{"compound": "InGa₃Al₂P₆", "space_group": "Cm", "method": "r2SCAN meta-GGA", "mean distance between the phosphorus site and the 4 closest atoms [Å]": 2.397}
{"compound": "Ga₂Al₂N₃P", "space_group": "Pm", "method": "DFT (PBEsol)", "mean distance between the phosphorus site and the 4 closest atoms [Å]": 2.243}
{"compound": "In₃GaP₄", "space_group": "Cm", "method": "DFT (PBE)", "mean distance between the phosphorus site and the 4 closest atoms [Å]": 2.534}
{"compound": "Ga₃Al₂P₂Sb₃", "space_group": "Cm", "method": "DFT (PBEsol)", "mean distance between the phosphorus site and the 4 closest atoms [Å]": 2.403}
{"compound": "GaAlPSb", "space_group": "Cm", "method": "DFT (PBE)", "mean distance between the phosphorus site and the 4 closest atoms [Å]": 2.447}
{"compound": "In₂GaAlP₄", "space_group": "Cm", "method": "r2SCAN meta-GGA", "mean distance between the phosphorus site and the 4 closest atoms [Å]": 2.461}
{"compound": "beta-Zn₂P₂O₇", "method": "DFT (PBE)", "mean distance between the phosphorus site and the 4 closest atoms [Å]": 1.550}
{"compound": "InAlGaP₃", "space_group": "Cm", "method": "DFT (PBE)", "mean distance between the phosphorus site and the 4 closest atoms [Å]": 2.450}